ScYN₂ [P3m1] by PBE0 => theoretical band gap 1.63 eV
Co₂AgCu₂ [R-3m], ε_biax = +2.4% in the (0001) plane by EAM (force field) => elastic strain energy 9.505 meV atom⁻¹, average in-plane stress (tensile positive) 4.669 GPa
ZnSiN₂ (zinc silicon nitride) [P-6m2], P = 12 GPa by r2SCAN+D3(BJ) => average DOS within approximately ±0.2 eV of the Fermi level 0.236 states/eV per atom, average band velocity magnitude at EF 5.494 10⁵ m/s
ZrZn3 [Pm-3m] by AM05 => volume per atom 15.6 Å³ per atom